[r²SCAN] Hf3Ni4Sb4 [I-42m]: C11 = 226 GPa, C12 = 72.4 GPa, C13 = 71.1 GPa, C33 = 219 GPa, C44 = 67.2 GPa, C66 = 73.2 GPa
[r²SCAN] ScNbO4 (scandium orthoniobate) [Pnc2]: bandgap pressure coefficient α_P = -2.3 meV/GPa, calculated dE_g/d ln V = 0.38 eV, calculated rate of change of the minimum vertical gap with the natural logarithm of volume = 0.17 eV, bulk modulus −V(∂P/∂V) = 164 GPa
[r²SCAN] LaNi2Al5 [Immm]: absolute value of the nuclear quadrupole coupling constant of nickel = 6.79 MHz, highest pure quadrupole resonance frequency of nickel = 3.64 MHz
[r²SCAN] Co2CuAl3 [P4/mmm]: C11 = 263 GPa, C12 = 102 GPa, C13 = 124 GPa, C33 = 223 GPa, C44 = 140 GPa, C66 = 137 GPa
[r²SCAN+U+rVV10] Cs3Mn2Br7 [I4/mmm]: cell volume per atom = 34.1 Å³/atom
[r²SCAN+rVV10] Cs2BeHfS4 [Fddd]: ⟨V_Bader⟩(Cs) = 39.6 Å³, ⟨V_Bader⟩(Be) = 2.1 Å³, ⟨V_Bader⟩(Hf) = 14.4 Å³, ⟨V_Bader⟩(S) = 37.1 Å³
[r²SCAN] FeIr5Al6 [Cmmm]: partial DOS of Fe 3d states at E_F per eV and Fe atom = 0.22, partial DOS of Ir 5d states at E_F per eV and Ir atom = 0.11, partial DOS of Al 3p states at E_F per eV and Al atom = 0.055
[r²SCAN] Y4CrOS6 [Pmn2_1]: effective mass of electrons = 4.50 m₀
[r²SCAN+rVV10] C12H38CuN16O12 [P-1]: ⟨V_Bader⟩(Cu) = 10.8 Å³, ⟨V_Bader⟩(C) = 7.0 Å³, ⟨V_Bader⟩(O) = 15.3 Å³, ⟨V_Bader⟩(N) = 14.4 Å³, ⟨V_Bader⟩(H) = 3.6 Å³
[r²SCAN] Hf3CBi [Cmcm]: absorptive part of the interband relative permittivity at 0.5 eV = 45, absorptive part of the interband relative permittivity at 0.75 eV = 46, absorptive part of the interband relative permittivity at 1 eV = 34, absorptive part of the interband relative permittivity at 1.25 eV = 25, absorptive part of the interband relative permittivity at 1.5 eV = 20, absorptive part of the interband relative permittivity at 2 eV = 16
[r²SCAN] Ti10CrBi4Sb [I422], 121Sb Mössbauer spectrum: Sb IS vs. InSb = 2.82 mm/s, nuclear quadrupole coupling constant of antimony = 1.35 mm/s, principal EFG component V_zz at the Sb site = -3.08 ×10²¹ V/m², EFG asymmetry parameter η at the Sb site = 0.00
[r²SCAN] ErMn12 [I-4m2]: reflectance at 450 nm = 46 %, reflectance at 550 nm = 46 %, reflectance at 633 nm = 49 %, reflectance at 650 nm = 50 %
[r²SCAN] Y2In3Ge3 [Pmmm]: modulus of rigidity (G) = 25.2 GPa, E = 67.4 GPa, Poisson's ratio ν = 0.34, ρ = 6.91 g cm⁻³, bulk modulus −V(∂P/∂V) = 69.5 GPa, universal anisotropy index (5G_V/G_R + K_V/K_R − 6) = 0.21
[r²SCAN] LiLa2CuO2S2 [P-4m2]: E_hull = 0.0 meV atom⁻¹, E_coh per atom = 5.62 eV/atom, ρ = 5.39 g cm⁻³
[r²SCAN] Pt3B [Imm2]: density of states at the Fermi energy including spin-orbit interaction = 0.45 per eV per atom, cohesive energy including spin-orbit coupling = 5.55 eV/atom
[r²SCAN] LaMn2Ir3 [P6/mmm]: size of the spin moment per manganese atom with spin-orbit interaction included = 3.47 μ_B, net spin moment with SOC = 6.92 μB per formula unit